compound; case; functional; remark; oxygen-17 quadrupolar coupling C_Q [MHz]
low-density non-crystalline InGaZnO₄ (mass density 4.75 g/cm³); "O atom (bonded to 2 In and 1 Zn; 3.94 Å from the defect) at interstitial H (charge -1; as H on metal; nearest metals Ga at 1.7 Å, Zn at 1.7 Å, Zn at 3.4 Å, In at 3.6 Å and Zn at 3.6 Å)"; HSE06 on r2SCAN geometries; "such values missed their lab check; a learned potential made the glass; usually not the lowest form at this charge"; 4.98